Simulation summary

We ran hybrid DFT (HSE06) on orthorhombic Zr<sub>2</sub>TiPt<sub>3</sub>GeSi<sub>2</sub> (Imm2, orthorhombic) ([010]–[001] shear strain: +2.25%) and found that its theoretical E<sub>gap</sub> is 1.60 eV.

When Cu3ZnGa2 (P4/mmm) is calculated with DFT (r2SCAN), the average volume per atom is 13.0 Å3/atom.

When Ti4AlO2S (P-6m2) is calculated with DFT (LDA), the average volume per atom is 11.9 Å3/atom.

We ran AM05 on trigonal Hf<sub>2</sub>MoSiC<sub>4</sub> (P3m1, trigonal) and found that its density of electronic states g(E) within roughly 0.2 eV on either side of the Fermi level is 0.286 states/eV per atom.

We ran DD-r2SCANH+SOC on rhombohedral Zn<sub>2</sub>Ga<sub>2</sub>O<sub>5</sub> (R3m, rhombohedral) ((10-10) in-plane biaxial strain of +3%) and found that its theoretical E<sub>gap</sub> is 3.70 eV.

When monoclinic ScYTa<sub>2</sub>O<sub>8</sub> (P2, monoclinic) is calculated with DFT (r2SCAN), the crystallographic density D<sub>x</sub> is 7.094 g cm⁻³, the mean NN distance is 1.963 Å, the unit-cell parameter a is 4.968 Å, the unit cell dimension b is 5.672 Å, the lattice parameter c is 5.190 Å and the β (conventional cell) is 93.30 degrees.

When trigonal CV<sub>2</sub> (P-3m1, trigonal) is calculated with rVV10 (remark: doubtful), the mean Fermi velocity ⟨v<sub>F</sub>⟩ is 2.069 10⁵ m/s.

We ran MACE-MPA-0 (machine-learned potential) on ordered K₀.₅Rb₁.₅Se₀.₅Te₀.₅ (R3m) and found that its Voigt–Reuss–Hill shear modulus is 7.27 GPa, its Young's modulus (Voigt–Reuss–Hill average) is 18.74 GPa, its highest Gamma-point phonon wavenumber of the calculated cell is 106.2 1/cm, its Rb<sub>4</sub>SeTe–K<sub>4</sub>SeTe mixing energy (R-3m endmembers as reference) is 8.478 meV atom⁻¹, its isotropic Poisson ratio (VRH) is 0.288 and its aggregate compressional wave velocity V<sub>P</sub> is 2.893 km/s.

When diindium pentatelluride(I) is calculated with rVV10 (remark: doubtful), the direction-averaged hole mass m<sub>h</sub> (harmonic mean) is 0.934 m0.

We ran DFT (r2SCAN) on LiPd2In (Fm-3m) and found that its min. optical phonon freq. at Γ (imag. as negative) is 120.1 1/cm.

When orthorhombic CdZnS<sub>2</sub> (Pmc2<sub>1</sub>, orthorhombic) is calculated with DFT (r2SCAN), the theoretical direct gap E<sub>g</sub>,dir is 2.006 eV.

When cubic VCu (Pm-3m, cubic) is calculated with BLYP, the formation energy is 0.29 eV per atom.

When orthorhombic InAl<sub>3</sub>PAs<sub>3</sub> (Pmm2, orthorhombic) (under 8 GPa) is calculated with DFT (r2SCAN), the average volume per atom is 21.5 Å3/atom.

We ran DFT (PBEsol) on MgCd2BeS4 (Pm) and found that its conduction-band effective mass is 0.20 m0.

When rhombohedral Hg<sub>2</sub>Zn<sub>3</sub>S<sub>4</sub>Se (R3m, rhombohedral) is calculated with DFT (PBEsol), the conduction-band effective mass is 0.06 m0.

We ran MACE-MPA-0 (machine-learned potential) on rhombohedral MgGeSe<sub>3</sub> (R-3, rhombohedral) and found that its single-crystal elastic constant C44 is 9.81 GPa, its isotropic Poisson ratio (VRH) is 0.383, its aggregate compressional wave velocity V<sub>P</sub> is 3.785 km/s, its transverse sound velocity v<sub>t</sub> of the polycrystalline aggregate is 1.646 km/s and its Debye temperature from elastic constants is 193.8 K.

We ran DFT (r2SCAN) on tetragonal V<sub>2</sub>Co<sub>3</sub> (I4/mmm, tetragonal) and found that its min. optical phonon freq. at Γ (imag. as negative) is 107.6 1/cm.

We ran r2SCAN+rVV10 on tetragonal PtRhAl<sub>2</sub> (I-4m2, tetragonal) and found that its in-plane ρλ product is 9.870 10⁻¹⁶ Ω m² and its bulk resistivity × MFP, c direction is 13.32 10⁻¹⁶ Ω m².

We ran PET-MAD-S 1.6+D3(BJ) (machine-learned potential) on Cu2CaSiS3Se (Cm) (remark: without LO-TO splitting) and found that its ω<sub>max</sub>(Γ) is 517 1/cm.

We ran DFT (r2SCAN) on orthorhombic AgSn<sub>2</sub>Te<sub>3</sub> (Immm, orthorhombic) (ε_[010] = +3%, uniaxial) and found that its min. optical phonon freq. at Γ (imag. as negative) is -41.25 1/cm.

When trigonal Pd<sub>3</sub>Mg<sub>2</sub>In (P-3m1, trigonal) is calculated with PET-OMAD-S (machine-learned potential), the average volume per atom is 16.1 Å3/atom.

We ran DFT (r2SCAN) on CaTlSbBr2Cl4 (C2) (-1.5% uniaxial strain along [001]) (remark: without LO-TO splitting) and found that its ω<sub>max</sub>(Γ) is 239 1/cm.

We ran DFT (PBEsol) on CaY2TiO6 (R3) (remark: doubtful) and found that its direction-averaged hole mass m<sub>h</sub> (harmonic mean) is 2.366 m0.

When hexagonal BeHg<sub>2</sub>STe<sub>2</sub> (P6<sub>3</sub>mc, hexagonal) is calculated with DFT (PBEsol), the single-crystal elastic constant C44 is 11.34 GPa, the isotropic Poisson ratio (VRH) is 0.359, the aggregate compressional wave velocity V<sub>P</sub> is 3.160 km/s, the transverse sound velocity v<sub>t</sub> of the polycrystalline aggregate is 1.481 km/s and the Debye temperature from elastic constants is 165.1 K.

When trigonal MgZn<sub>5</sub>Te<sub>6</sub> (P3m1, trigonal) is calculated with MACE-MPA-0+D3(BJ) (machine-learned potential), the average volume per atom is 29.5 Å3/atom.

When tetragonal RhPt<sub>2</sub>Sn (P4/mmm, tetragonal) is calculated with HSEsol, the density of electronic states g(E) within roughly 0.2 eV on either side of the Fermi level is 0.477 states/eV per atom and the mean Fermi velocity ⟨v<sub>F</sub>⟩ is 3.691 10⁵ m/s.

When hexagonal KAgTe (P-6m2, hexagonal) is calculated with DFT (LDA), the average volume per atom is 29.5 Å3/atom.

We ran DFT (r2SCAN) on monoclinic WVSiGe<sub>3</sub> (Cm, monoclinic) and found that its formation energy is -0.06 eV per atom.

We ran DFT (PBEsol) on Sn3GeSi (R3m) and found that its average volume per atom is 29.1 Å3/atom.

We ran DD-r2SCANH on Y2ScAlN4 (Pmmm) and found that its theoretical direct gap E<sub>g</sub>,dir is 1.538 eV.

We ran DFT (r2SCAN) on cubic Cd<sub>3</sub>HgS<sub>4</sub> (P-43m, cubic) and found that its formation energy is -0.67 eV per atom.

We ran WC on InAlAsBi (Pmmn) (remark: doubtful: the cells may differ in a second way, such as a distortion that only some of them made, so their differences needn't come from the stated change) and found that its density of electronic states g(E) within roughly 0.2 eV on either side of the Fermi level is 0.337 states/eV per atom.